Computed values

formula & theory & specific surface energy [J/m^2] \\
\hline
(111)-oriented β′-NiLiPO4 surface & r2SCAN+U & 0.91 \\